Tersoff (force field) run on trigonal ordered Si0.5Ge0.5 [P-3m1, no. 164] finished: lowest q = 0 optical phonon frequency ν_opt (minus sign if imaginary) = 60.71 1/cm